DFT-r2SCAN run on Ti4Ga5Sn (P4/m, tetragonal) finished: magnetic moment per atom = 0.00 μB per atom
optB86b-vdW run on KTl (P63/mmc, hexagonal) finished: magnetic moment per atom = 0.00 μB per atom
DFT-r2SCAN run on Ca2Pt2Sb (Immm, orthorhombic) finished: magnetic moment per atom = 0.00 μB per atom
DFT-r2SCAN run on Sr5Pb3 (I4/mcm, tetragonal) finished: magnetic moment per atom = 0.00 μB per atom
r2SCAN+rVV10 run on In7BSe20 (Cm, monoclinic) finished: magnetic moment per atom = 0.00 μB per atom
r2SCAN+rVV10 run on PbZr2O2 (I4/mmm, tetragonal) finished: magnetic moment per atom = 0.00 μB per atom
DFT-r2SCAN run on CuZn3InS5 (Cm, monoclinic) finished: magnetic moment per atom = 0.00 μB per atom
DFT-r2SCAN run on inverse spinel Zn2SnO4 (P4322, tetragonal) finished: magnetic moment per atom = 0.00 μB per atom
DFT-r2SCAN run on ScRh3Sn2 (P-3m1, trigonal) finished: magnetic moment per atom = 0.00 μB per atom
DFT-r2SCAN run on MnBe2 (P63/mmc) finished: magnetic moment per atom = 0.00 μB per atom
DFT-r2SCAN run on chalcopyrite BeGeN2 finished: magnetic moment per atom = 0.00 μB per atom
DFT-HSE06 run on RbTbMo2O8 (C2/c, monoclinic) (remark: 4f moments left out) finished: magnetic moment per atom = 0.00 μB per atom
DFT-r2SCAN run on GdYO2 (P63/mmc, hexagonal) finished: magnetic moment per atom = 0.00 μB per atom
DFT-r2SCAN run on Zr3Sn (Pm-3m) finished: magnetic moment per atom = 0.00 μB per atom
r2SCAN+rVV10 run on CuTeSe (P213, cubic) finished: magnetic moment per atom = 0.00 μB per atom
DFT-r2SCAN run on ZnIn2SnN4 (I-42m, tetragonal) finished: magnetic moment per atom = 0.00 μB per atom
r2SCAN+rVV10 run on Y2NiIn2Sn4 (Cmmm, orthorhombic) finished: magnetic moment per atom = 0.00 μB per atom
r2SCAN+rVV10 run on Hf3SnC (Cmcm) finished: magnetic moment per atom = 0.00 μB per atom
DFT-HSE06 run on TlV2SbO8 (Pnma) finished: magnetic moment per atom = 0.00 μB per atom
DFT-r2SCAN run on BaNi3Si2 (P63/mmc, hexagonal) finished: magnetic moment per atom = 0.00 μB per atom
DFT-HSE06 run on Cs4U3Mo3O20 (P1, triclinic) finished: magnetic moment per atom = 0.00 μB per atom
DFT-r2SCAN run on YbMg (Pm-3m, cubic) finished: magnetic moment per atom = 0.00 μB per atom
DFT-r2SCAN run on Y2ZnTe (Cmcm, orthorhombic) (remark: the magnetic order is undecided) finished: magnetic moment per atom = 0.11 μB per atom
DFT-HSE06 run on wurtzite GaN (P63mc) finished: magnetic moment per atom = 0.00 μB per atom